- zinc-blende ZnSe in F-43m, In on Zn's site next to interstitial H, charge 0, atom: Se with 3 Zn at 2.46 Å and 1 In at 2.84 Å, 2.8 Å from the defect: r2SCAN net Bader charge on Se in the ground state -0.81 e, Bader charge difference Δq of Se (defective minus pristine crystal) -0.01 e